DFT results

Rb3LaU2Se6 (C2/m, #12)
functional: r²SCAN+rVV10 shifted to the HSE06 gap
long-wavelength refractive index: 2.59
electronic dielectric constant: 6.72
n(589 nm): 1.88
long-wavelength refractive-index anisotropy: 0.565
589 nm birefringence: 0.515
energy at which direct absorption first reaches 1 per micrometre: 1.05 eV

CaPtH2F8 (C2/m)
functional: r²SCAN+rVV10 shifted to the HSE06 gap
long-wavelength refractive index: 1.54
electronic dielectric constant: 2.37
n(589 nm): 1.55
long-wavelength refractive-index anisotropy: 0.102
589 nm birefringence: 0.106
Abbe no.: 53